Calculated properties

Calculations on Rb2YScSe4 (space group P2/m) (+2.4% uniaxial strain along [001], other dimensions held) with GW (G₀W₀@PBEsol) yield a calculated minimum direct band gap of 3.042 eV.
When PbSiO3 (phase not stated) is measured, the formation enthalpy is -1145.7 kJ/mol (298 K). Calculations on PbSiO3 (space group No. 221) with DFT-PBEsol yield a formation energy of -1.94 eV/atom.
With DFT-HSE06, we obtain for HfFeGa5 (space group No. 123) (-3.6% axial strain in the [100] direction) an electronic DOS in a window of about ±0.2 eV centered on the Fermi energy of 0.236 states/eV per atom, an energy relative to the unstrained structure of 13.52 meV per atom and a σ_uniaxial (tensile > 0) of -7.908 GPa.
With DFT-PBEsol, we obtain for Ta3TiW4 (space group P4/mmm) (remark: without LO-TO splitting) a maximum zone-center phonon frequency (no LO-TO splitting) of 272 1/cm.
With DFT-PBEsol, we obtain for Ti4NiPd (space group No. 65) (remark: without LO-TO splitting) a maximum zone-center phonon frequency (no LO-TO splitting) of 320 1/cm.
With DFT-PBEsol, we obtain for CsKBe2Br6 (space group Cm) (-1.5% biaxial strain in the (100) plane) a lowest optical phonon frequency at Γ (imaginary shown as negative) of 14.25 1/cm, a mean electronic dielectric constant ε_∞ of 3.018 and a n_avg (long-wavelength limit, mean over directions) of 1.737.
Calculations on ZrGe5N8 (space group R-3m) with DFT-PBEsol yield a hole eff. mass (directional harmonic avg.) of 0.394 m0, a shear modulus (VRH average) of 130.0 GPa, an E_Hill of 323.3 GPa, an elastic stiffness constant C11 of 421.5 GPa and an elastic stiffness constant C12 of 127.2 GPa.
Calculations on Li2LaBiTe4 (space group No. 10) with DFT-PBEsol (remark: without LO-TO splitting) yield a maximum zone-center phonon frequency (no LO-TO splitting) of 222 1/cm.
With WC, we obtain for Ag4SnBi (space group No. 216) a calculated E_gap of 0.00 eV.
Calculations on ReAgF6 (space group No. 148) with DFT-PBEsol (remark: without LO-TO splitting) yield a maximum zone-center phonon frequency (no LO-TO splitting) of 643 1/cm.
Calculations on IrB (space group No. 63) with optB88-vdW yield an electronic DOS in a window of about ±0.2 eV centered on the Fermi energy of 0.121 states/eV per atom and an energy per atom referenced to the P4/nmm structure of -38.51 meV per atom.
With BEEF-vdW, we obtain for TaIrPtZn (space group No. 119) a lowest optical phonon frequency at Γ (imaginary shown as negative) of 112.0 1/cm.